First-principles data

1. tetragonal silicon disulfide, ε_biax = +0.75% in the (001) plane: PBE+D3(BJ) calculated lowest direct bandgap 2.964 eV
2. CdPbO2 [P4mm]: HSE06@PBE calculated lowest direct bandgap 3.014 eV
3. TaLuLa2O7 [Cmmm]: DFT (PBEsol) calculated lowest direct bandgap 2.873 eV
4. SrPbSnTiO6 [I-4], +0.75% biaxial strain in the (100) plane: HSE06 hybrid DFT calculated lowest direct bandgap 4.315 eV